| compound | space group | case | theory | remark | result |
|---|---|---|---|---|---|
| hydroxylated m-HfO2(-111) with 2.3 terminal OH, 2.3 bridging OH and 2.3 H2O per nm² | - | Cl atom (bonded to Hf of the surface; accepting 3 H bonds from O) of reacted HCl (split into Cl (on Hf) and H (on O)), surface coverage 0.76 nm⁻² | PBEsol ΔSCF on r2SCAN+rVV10 geometries | its lab check passed, but had no case like this; other products may be lower | Cl 2p3/2 binding energy (referenced to the vacuum level of the adsorbate-free surface, calibrated to one measured line) 203.43 eV |
| cubic yttrium oxide | - | V_Y–N_O pair, charge -3, spin 1/2, on the Y site with 6 O at a mean 2.28 Å, about C1 symmetry, nucleus: O with 3 Y at 2.13 to 2.23 Å, 3.25 Å from the atom with the most spin | r2SCAN on HSE06 geometries | - | nuclear quadrupole coupling constant of ¹⁷O -1.36 MHz; net spin within the atom's Voronoi cell 0.015 electrons |
| RuO4 on a Ge(100)-(2×1) slab whose dimers each hold one OH and one H, with all OH on the same side of the row | - | undissociated, 0.78 molecules/nm² | HSE06-D3//r2SCAN+rVV10 | not checked against measurements; the gap nearly closes, so it's sensitive to the cell and method; at best metastable, as a reacted form is lower in r2SCAN+rVV10 | electronic adsorption energy ΔE_ads, exothermic negative -0.70 eV |
| adsorbate-free TiN(100) | - | reaction BCl3 → BCl2* + Cl* (dissociative adsorption), 1.16 nm² supercell | r2SCAN+rVV10 | - | zero-point energy correction to the activation energy from the adsorbed state 0.00 eV; ZPE(TS) − ZPE(separated reactants) 0.02 eV; ZPE correction to the adsorption energy of the unreacted adsorbed state 0.02 eV; zero-point energy correction to the reaction energy from the separated reactants to the product 0.02 eV |
| PtAl | P2_13 | substrate-free layer, 1.22 nm thick, parallel to the (100) plane, 10-atomic-layer slab, both sides Al/Pt-terminated and cleaved 0.92 Å above the next Al/Pt plane, top side covered by an ordered N overlayer (4.2 atoms nm⁻²), at 300 K, current parallel to the more conductive in-plane <100> axis | PBEsol on rescaled r2SCAN geometries | not checked against measurements | width-normalized ballistic conductance 3.77 G₀/nm; ballistic conductance per unit cross-sectional area 0.240 ×10¹⁵ S/m²; specific ballistic conductance (G/A) divided by its bulk value 1.15; σ/σ_bulk (same constant τ) 0.912; ballistic conductance normalised by that of the bare film for the same transport direction 0.738 |
| monoclinic zirconia | P2_1/c | V_O–Cl_O pair, charge +2, spin 1/2, on the O site with 3 Zr at a mean 2.09 Å and the O site with 3 Zr at a mean 2.09 Å, about C1 symmetry, nucleus: Zr with 6 O at 2.03 to 2.28 Å, 3.48 Å from the atom with the most spin | PBEsol on HSE06 geometries | hardly checked against measurements for such a metal; the orbital term is left out, and may be large; the isotropic part lacks core polarization | ⁹¹Zr anisotropic hyperfine coupling constant b (A∥ = a + 2b) -10.8 MHz |
| NiSi | Pnma | randomly placed Hf atoms on Si sites, 3.1 per 100 lattice sites, or 6% of the Si sites, atoms at rest, averaged over directions | r2SCAN + Kubo-Greenwood on PBEsol geometries | over 15% unsure, as the sampled cells differ; many defects may have changed form on relaxing | electrical resistivity in the T → 0 limit 63.6 micro-ohm cm; specific residual resistivity of the defects ρ0/c 20 μΩ cm per % of sites |
| BAs:Si (F-43m, [Si] = 2.3×10²¹ cm⁻³, 6.25% of the B sublattice) | - | periodic dopants in charge state q = 0, undoped lattice parameters from r2SCAN, w/o SOC | r2SCAN | the same calculation in HSE06 missed its lab check; the Fermi level is uncertain | EF relative to the VB edge 1.694 eV |
| ionization equilibrium [TeO2(OH)]⁻ ⇌ H⁺ + [TeO3]²⁻ in water | - | - | ωB97M-V/C-PCM//B3LYP-D4 with no outer waters and a literature proton hydration energy | the same calculation in ωB97M-V/SMD missed its lab check | pKa (25 °C) 21.6 |
| wurtzite GaN | P63mc | interstitial Ir, charge +2, spin 1/2, about Cs symmetry, nucleus: Ga with 4 N at 1.89 to 2.12 Å and 1 Ir at 2.54 Å, 2.54 Å from the atom with the most spin | PBEsol on HSE06 geometries | this charge is never the stable one | ⁶⁹Ga quadrupolar coupling constant CQ 51.2 MHz; net spin within the atom's Voronoi cell 0.008 electrons |
| Mo(110)-(2×1) with 0.5 ML of O in threefold hollow sites | - | C atom (in C2H6N; bonded to 3 H and N; one of 2 alike) of reacted Hf(NMe2)4 (split into C6H18HfN3 (on Mo and O) and C2H6N (on Mo)), surface coverage 0.89 nm⁻² | r2SCAN ΔSCF on r2SCAN+rVV10 geometries | not checked against measurements; other products may be lower | core-level C 1s binding-energy shift (relative to C bonded to 3 H and N in gaseous Hf(NMe2)4, a mean over 8 such atoms, after adding the adsorbate-free surface's work function) -0.61 eV; initial-state part of the C 1s shift (relative to C bonded to 3 H and N in gaseous Hf(NMe2)4, a mean over 8 such atoms, after adding the adsorbate-free surface's work function) 1.58 eV; final-state (screening) part of the C 1s shift (relative to C bonded to 3 H and N in gaseous Hf(NMe2)4, a mean over 8 such atoms, after adding the adsorbate-free surface's work function) -2.19 eV |
| reaction Cu(Me-amd)* → Cu(CH3NC(CH3)NCH2)* + H* on Al-terminated θ-CuAl2(001) precovered with 6.8 CH3 per nm² | - | 1.46 nm² cell, Me-amd: N,N'-dimethylacetamidinate | harmonic transition-state theory on optB88-vdW//rev-vdW-DF2 | the same calculation in rev-vdW-DF2 missed its lab check on clean surfaces' barriers; the surface itself rearranges; the layer rearranges into a higher form than its reference, and a lower one may exist; may be too fast, as any rise to the separated fragments isn't counted | 200 °C forward rate constant, log10(k/s⁻¹) -1.7; 300 °C forward rate constant, log10(k/s⁻¹) 0.9; 400 °C forward rate constant, log10(k/s⁻¹) 2.8; decadic logarithm of the reactive sticking coefficient at 300 °C in the absence of blocking by the layer 0.0 |
| HZO | P-1 | As_O center, ordered alloy, host site 2i (neighbors: 1 × Hf, 2 × Zr, 1 × O, ⟨d⟩ = 2.20 Å), growth limit of lowest defect formation energy, μ − μ(element) = 0 eV for As and -4.18 eV for O | r2SCAN with HSE06 band edges | an unsure finite-size correction; not checked against measurements | E_f(q = +7, EF = E_VBM) -9.74 eV; E_f(q = +6, EF = E_VBM) -7.88 eV |
| amorphous InGaZnO4 with 6.9 OH per nm² | - | band of the rock of SiH2 bonded to N and O (one mode per cell) at the reacting site before the step O-H* + O-SiH2(NEt2)* → (O)2SiH2* + HNEt2 (earlier: SiH2(NEt2)2 binds at O-H and loses NEt2 as HNEt2), 1.2 nm² cell | PBEsol | not checked against measurements; one small patch, and a learned potential made the glass | out-of-plane IR intensity per cell 13 km/mol |
| quartz (silica) | P3_221 | O_i–S_O pair, charge -1, spin 1/2, about C1 symmetry, nucleus: O with 2 Si at 1.59 to 1.77 Å, part of the defect, 2.4 Å from the atom with the most spin | HSE06 | this charge is never the stable one; the sign means little, as η is near 1 | nuclear quadrupole coupling constant of ¹⁷O 4.20 MHz; EFG asymmetry (Vxx − Vyy)/Vzz 0.96 |
| freestanding (111)-oriented cubic fluorite CeO2 (Fm-3m) film 5 cation layers thick | - | 3 NH3 adsorbed on each surface per 51 Å² cell | r2SCAN+rVV10 | not checked against measurements; some molecules are loosely bound and turn easily; sensitive to the arrangement of H | absolute vacuum-level difference between the two surfaces 0.01 eV; IE shift vs. bare film (from bulk Ev, avg. of both faces) -1.45 eV |
| the aqueous cleavage of the Ga-Sb bond of GaCl2(H2O)-SbH2 (a cluster model of GaSb) by H3PO4 | - | 3 further explicit waters, etchant at 1 mol/L, a path on which the metal first binds the new group | ωB97M-V/SMD//B3LYP-D4 | this method missed its lab check; includes the metal's uptake of water; the metal may hold too few waters | product-complex free energy at 25 °C, referenced to the free reactants 5.0 kJ mol⁻¹ |
| amorphous mixed oxide of indium, gallium and zinc in the atomic proportions 3:2:1 | - | Zn atom (bonded to 5 O at 1.92 to 2.32 Å), pristine, quenched model 4 | r2SCAN | such values missed their lab check; a learned potential made the glass | ⁶⁷Zn quadrupolar coupling constant C_Q -11.2 MHz; electric-field-gradient (EFG) asymmetry η 0.82 |
| an In dangling bond (backed by two As and two O) near the interface of Al2O3 on In-terminated InAs(001) | - | 1.0 Å into the InAs from interface 1, the upper cation-terminated (001) face of InAs against Al2O3, total charge 0, reaction: In-H → bare In + H in a nearby bond | r2SCAN + transition-state theory with a kT/h prefactor | one path at one site in one model; the bonds that change differ from those named; HSE06 and r2SCAN have different tops; a lower spin state wasn't relaxed; not checked against measurements | decadic logarithm of the forward rate constant in 1/s, corrected for zero-point energy, at 125 °C -4.3; decadic logarithm of the forward rate constant in 1/s, corrected for zero-point energy, at 400 °C 2.9; log10(k_rev/s⁻¹) with zero-point energy correction at 125 °C -3.2; log10(k_rev/s⁻¹) with zero-point energy correction at 400 °C 3.6 |
| a-In-Zn-O (cation ratio In:Zn = 5:1) | - | O atom (bonded to 1 In and 3 Zn; to 2 In and 2 Zn without the defect; 2.79 Å from the defect) at an O vacancy holding two H (charge 0; as two H on metals; the missing O was bonded to 3 In; nearest metals In at 2.0 Å, In at 2.1 Å, In at 2.2 Å, In at 3.3 Å and Zn at 3.3 Å) | LAK on r2SCAN geometries | such values missed their lab check; a learned potential made the glass | ¹⁷O quadrupolar coupling constant C_Q -1.91 MHz |
| H3O⁺-assisted hydrolysis of SiF3–NHCH3 (a cluster mimicking SiCN) at the Si–N bond in water | - | extra explicit waters: 3, etchant: 1 M, mechanism: associative | DLPNO-CCSD(T)/CBS//B3LYP-D4 plus ωB97M-V/SMD solvation | this method missed its lab check; the change with temperature is unreliable; probably too high, as the hydronium must stay beside the bond; ωB97M-V's Si-N barriers are far below those from measured etch rates | base-10 logarithm of the per-bond Eyring rate in s⁻¹ at 80 °C and an etchant concentration of 1 mol L⁻¹ 3.6; base-10 logarithm of the per-bond Eyring rate in s⁻¹ at 160 °C and an etchant concentration of 1 mol L⁻¹ 4.8 |
| (0001) surface of AlN, three quarters of its topmost aluminum atoms capped by OH and the remainder by H2O, following adsorption of 8.0 HF per square nanometer | - | 1.00 nm² supercell | r2SCAN+rVV10 | a rebuilt layer, which a real surface needn't reach; from a provisional projection; the polar slab has an unscreened field; the starting surface has a lower form | arithmetic mean of the F-Al ICOHP over added F atoms bonded to 1 Al -6.89 eV; ICOBI bond index of the F–Al bonds, averaged over added F with Al coordination number 1 0.52 |
| otherwise H-covered 3C-SiC(001)-2×1 | - | reaction H2(g) + Cl* → H* + HCl(g) (exchange with a surface group; the two bonds swap partners) at a surface Si atom, with an H-terminated Si neighbour, 1.52 nm² supercell | HSE06-D3(BJ)//r2SCAN+rVV10 | not checked against measurements | Ea (relative to the adsorbed state) 2.09 eV; ΔETS with reactants at infinite separation as reference 2.04 eV; ΔE‡_rev (adsorbed products) 1.41 eV |
| a-In-Zn-O (cation ratio In:Zn = 1:5) | - | Zn atom (neighbours O at 1.87, 1.89 and 1.89 Å; nearest metal Zn at 2.86 Å; 2.53 Å from the defect) at an O vacancy (charge +2; the missing O was bonded to 1 In and 3 Zn; nearest metals Zn at 2.4 Å, Zn at 2.5 Å, Zn at 2.7 Å, Zn at 3.1 Å and In at 3.1 Å) | HSE06 on r2SCAN geometries | such values missed their lab check; a learned potential made the glass; includes a lasting rearrangement of the glass | ⁶⁷Zn quadrupolar coupling constant C_Q 57.0 MHz; electric-field-gradient (EFG) asymmetry η 0.13 |
| gaseous GeH3(CF3) | - | name: (trifluoromethyl)germane | G0W0@ωB97X-D3(BJ)//ωB97X-D3(BJ) | - | vertical ionization energy from occupied level 7 (counted from the HOMO, degenerate levels as one) 20.0 eV |
| Si(111), with one H on each top Si atom | - | etch step (*Si)3SiCl + HF(g) → (*Si)2SiClF + *SiH (HF breaking the Si-Si back bond), 1.15 nm² cell | r2SCAN+rVV10 | not checked against measurements; other bonds change too | product energy relative to the separated reactants -0.27 eV |
| molybdenum monocarbide | P-6m2 | Fe dissolved, chemical-potential range limited by precipitation of the pure elements or by vacancies forming spontaneously, without other compounds as competing phases | r2SCAN | this method missed its lab check; this route is in doubt | equilibrium Ea for C-vacancy-assisted diffusion from the ground-state site, Mo-rich 6.24 eV; equilibrium Ea for C-vacancy-assisted diffusion from the ground-state site, C-rich 7.52 eV |
| a-Si3N4 surface model with NH2 and NH terminations (areal densities of 4.3 and 4.3 nm⁻², respectively) | - | band of the antisymmetric N-H stretch of hydrogen-bonded NH2 bonded to Si (one mode per cell) at the reacting site after the step N-H* + Hf(NMe2)4 → N-Hf(NMe2)3* + HNMe2, 1.2 nm² surface cell | PBEsol | such values missed their lab check in r2SCAN+rVV10; one small patch, and a learned potential made the glass; the product may have lower forms | harmonic vibrational frequency 3546 1/cm |
| bare C54-phase TiSi2(001) | - | Si atom (bonded to O and 3 C) of intact adsorbed SiMe3(OMe), surface coverage 0.64 nm⁻² | PBEsol ΔSCF on r2SCAN+rVV10 geometries | not checked against measurements; the thin slab distorts; the surface is metastable, as it has a lower form; at best metastable, as a reacted form is lower; a bond of the surface opens; the hole is probably overscreened in this small cell | core-level Si 2p3/2 binding-energy shift (relative to Si bonded to O and 3 C in gaseous SiMe3(OMe), after adding the adsorbate-free surface's work function) -0.30 eV |
| Si dangling bond (backed by three O) with added O near the interface of SiO2 on Si(110) | - | distance from interface 2 into the amorphous SiO2: 4.3 Å | HSE06 | one site in one model; the site was built around H, so may be tight; a lower structure may be missing; not checked against measurements | E_bind of O (isolated-atom reference, positive = stable against loss of the atom), same charge 0 with and without the atom 4.97 eV; E_bind of O (isolated-atom reference, positive = stable against loss of the atom), same charge -1 with and without the atom 6.97 eV; O detachment energy to a free atom (electron chemical potential at the Si valence band top, positive if bound) 4.12 eV; energy required to remove O as a free atom with EF at the center of the Si bandgap 5.24 eV; O detachment energy to a free atom (electron chemical potential at the Si conduction band bottom, positive if bound) 6.08 eV |
| NiCl adsorbed on Ni-terminated δ-Ni2Si(100) (axes b < a < c) precovered with 7.6 CH3 per nm² | - | 1.05 nm² cell | rev-vdW-DF2 | the surface itself rearranges; the layer rearranges into a higher form than its reference, and a lower one may exist; the search may have missed a lower arrangement of the layer | Bader charge on the adsorbate (net) -0.32 e; change in work function due to adsorption 0.29 eV; largest harmonic frequency of the adsorbed species 357 1/cm |
| O on N's site with added H near the interface of pseudomorphic Al0.25Ga0.75N on GaN(0001) | - | 3.4 Å into the Al0.25Ga0.75N from interface 1, the Ga face, (0001), of GaN against Al0.25Ga0.75N | TASK | one site in one model; shallow levels aren't counted; its depth differs with its charge | equilibrium trap charge state with the Fermi level at Ev of GaN 2 e; most stable defect charge when the Fermi energy is at the bottom of the GaN conduction band 0.00 e |